Simulation summary

Formula & System & Theory & Remark & Xe 3d5/2 chemical shift referenced to the xenon atom bonded to 2 F in the free XeF2 molecule [eV] & Xe 3d5/2 CLS in the initial-state approximation, relative to Xe bonded to 2 F in an isolated XeF2 molecule [eV] & Electronic relaxation part of the xenon 3d5/2 XPS shift, referenced to Xe attached to 2 F in XeF2 vapour [eV] \\
\hline
F–Si(100)(2×1) with one Si–F bond per dimer atom & Xe atom (no bond to the surface) of reacted XeF2 (split into Xe (with no bond to the surface) and 2 × F (on Si)), θ = 0.85 nm⁻² & r2SCAN ΔSCF on r2SCAN+rVV10 geometries & not checked against measurements; other products may be lower & -4.04 & -3.04 & -1.00 \\